Computed values

Crystal  Space group  Case  Theory  Remark  Result
amorphous SiO2 network  -  reaction Si-O + H2O → Si-OH + H-O of one molecule with one Si-O bond, at the top of the reaction barrier for one typical 1.63 Å bond, first shell of attacked Si: 4 O, of departing O: 2 Si, starting angle at O 142°  r²SCAN+rVV10  a learned potential made the glass  Si–O distance (attacked atom to leaving atom) 1.93 angstrom; Si–O_mol distance at the attacked Si 1.79 angstrom; r(O_mol···H_transferred) 1.54 angstrom; d(O_leaving–H_transferred) 1.03 angstrom
BN  F-43m  slip by 1/2[1-10] on (111), in the shuffle set, under 2% compressive biaxial strain in the plane  HSE06 on r²SCAN geometries  not checked against measurements  unstable stacking-fault energy, also relaxed sideways 7247 mJ/m²
the gas-phase ion-pair formation e⁻ + PtBr(CO) → Pt(CO)⁺ + Br⁻ + e⁻  -  -  B2GP-PLYP-D3(BJ)//ωB97X-D3(BJ)  not checked against measurements  E_th (thermochemical, 0 K) 8.63 eV
a free-standing (0001) film of 7 cation layers cut from α (corundum, R-3c) Al2O3  -  indexed on a 4.8 × 4.8 × 13.0 Å cell, 2×2 cell, bare  PBEsol on r²SCAN+rVV10 geometries  not checked against measurements  E_surf (mean of both faces) 1.85 J m-2; energy relative to the bulk α (corundum, R-3c) phase 322.8 meV per cation; absolute value of the vacuum-level discontinuity across the film 0.01 eV
hexagonal CaIn2  P6_3/mmc  r2SCAN-optimized geometry  HSE06  -  product of bulk resistivity and electron mean free path for current along a, with constant mean free path 59.0 ×10⁻¹⁶ Ω m²; c-axis ρ₀λ figure of merit in the constant-mean-free-path approximation 128 ×10⁻¹⁶ Ω m²; ρ·λ (constant-MFP model, with ρ taken as 3/Tr σ) 72.0 ×10⁻¹⁶ Ω m²
hydrogen adatom on the (111) face of rhodium with a pre-existing adlayer of 1.3 2,4-pentanedionate ligands per nm²  -  1.57 nm² cell, acac: acetylacetonate  optB88-vdW//rev-vdW-DF2  the same calculation in rev-vdW-DF2 missed its lab check on clean surfaces; the clean surface's cell may differ in width  coverage-induced change in adsorption energy from the clean surface (positive if weaker) 0.01 eV
β-Si3N4(10-10) with mixed NH2 (4.5 per nm²) and NH (4.5 per nm²) termination  -  reaction N-H* + Hf(NMe2)4 → N-Hf(NMe2)3* + HNMe2 (first ligand exchange), 1.32 nm² simulation cell  r²SCAN+rVV10  -  Bader charge on the reacting H atom in the transition state 0.48 e; Bader charge on the reacting Hf atom in the transition state 2.53 e
aqueous species Ru(H2P2O7)(H2O)5⁺  -  octahedral, doublet, ligand bound by 1 phosphoryl O, protonated at phosphoryl O ×2; ligand, in any protonation state: pyrophosphate  B3LYP-D4/C-PCM with no outer waters  -  bond distance d(O–H) for the H with the most positive atomic charge 0.974 angstrom; vibrational zero-point energy 478.9 kJ mol⁻¹; number of atoms directly bonded to the ruthenium atom 6
GaN(1-100) with an overlayer of SiO2  -  N atom (bonded to 4 Ga at 1.92 to 1.95 Å; 1.7 Å into the GaN from the interface) in a stack  HSE06 ΔSCF  atoms' shifts narrowly missed their lab check; one small model of the interface  E_B − ⟨E_B⟩ for N 1s (average taken inside the GaN) 0.00 eV
a-TiO2 slab with 4.1 surface OH per nm²  -  reaction HfCl4 → HfCl3* + Cl*, 1.46 nm² periodic slab model  optB88-vdW//r²SCAN+rVV10  r2SCAN+rVV10 missed its lab check on barriers; one patch of a glass that a learned potential made  E_TS − E_IS, with the adsorbed state as initial state (IS) 0.63 eV; transition-state level, with the zero of energy at the separated reactants -1.33 eV
amorphous InGaZnO4 of low density (4.75 g/cm³)  -  In atom (neighbours O at 2.01, 2.03, 2.07 and 2.10 Å; nearest metal Ga at 3.30 Å; 4.75 Å from the defect) at an O vacancy holding one H (charge 0; as H on metal; the missing O was bonded to 2 In and 1 Ga; nearest metals Ga at 1.7 Å, In at 2.7 Å, Zn at 3.3 Å, Ga at 3.3 Å and In at 3.4 Å)  HSE06 on r²SCAN geometries  not checked against measurements; a learned potential made the glass; this method's Ga and In couplings were 30 to 70% too small in two measured radicals; the isotropic part lacks core polarization  Fermi contact term for ¹¹⁵In 53.4 MHz; principal value of A(¹¹⁵In) with the smallest magnitude 52.4 MHz; second-strongest principal hyperfine coupling to the indium-115 nucleus 52.9 MHz; principal value of A(¹¹⁵In) with the largest magnitude 54.8 MHz
GeCl4 adsorbed on the hydroxylated monoclinic HfO2 (-111) surface (2.3 terminal OH/nm² and 2.3 bridging OH/nm²)  -  coverage 0.76 × 10¹⁴ cm⁻², molecular state  ωB97M-V//r²SCAN+rVV10  not checked against measurements; at best metastable, as a reacted form is lower in r2SCAN+rVV10  energy of adsorption, negative when adsorption is favorable -1.50 eV
silicon adatom on the mixed palladium–silicon termination of Fe2P-type Pd2Si(0001)  -  lowest-energy termination, no surface reconstruction  PBEsol + transition-state theory with r²SCAN vibrations  the same calculation in r2SCAN missed its lab check on pure metals' adatoms; the vibrations may not be converged with the k-points; the crystal distorts easily, so it may depend on the cell; may be far off, as the crystal is nearly unstable  common logarithm of the diffusion coefficient of the individual defect in cm²/s at 300 °C -10.3; log10 of the surface-layer thickness–diffusivity product for mass transport (δD, cm^3 s^-1), 100 °C, at exact stoichiometry -33.7; log10 of the surface-layer thickness–diffusivity product for mass transport (δD, cm^3 s^-1), 300 °C, at exact stoichiometry -25.1; log10 of the surface-layer thickness–diffusivity product for mass transport (δD, cm^3 s^-1), 400 °C, at exact stoichiometry -22.8
the reaction cyclo[C(C(C)(CH3))CHCHC(CO)CHCH]* → cyclo[C(C(C)(CH3))CHCHC(C)CHCH]* + O* on Ru(10-11)  -  -  RPBE//rev-vdW-DF2  not checked against measurements  ΔE of reaction with adsorbates at infinite separation -0.48 eV
Mo(110) surface with a 1/2 ML (2×1) oxygen overlayer in threefold sites  -  N atom (bonded to 2 C and Si) of intact adsorbed SiH3(NiPr2), adsorbed at an areal density of 0.89/nm²  PBEsol ΔSCF on r²SCAN+rVV10 geometries  not checked against measurements; at best metastable, as a reacted form is lower; the hole is probably overscreened in this small cell  N 1s binding energy shift relative to N bonded to 2 C and Si in gas-phase SiH3(NiPr2), with the work function of the adsorbate-free surface added -0.27 eV
gas-phase DEA reaction CH2NH2 + e⁻ → NH2CH + H⁻  -  parent molecule: aminomethyl radical  ωB97M-V//ωB97X-D3(BJ)  not checked against measurements  E_th (thermochemical, 0 K) 2.31 eV